Calculated properties

According to r2SCAN+rVV10, niobium tantalum hafnium oxide glass (Ta/(Nb+Ta+Hf) = 0.33, Hf/(Nb+Ta+Hf) = 0.22) (remark: a learned potential made the glass) has a c$_{v}$ (harmonic, 500 K) of 0.417 J g⁻¹ K⁻¹ and a c$_{v}$ (harmonic, 600 K) of 0.432 J g⁻¹ K⁻¹.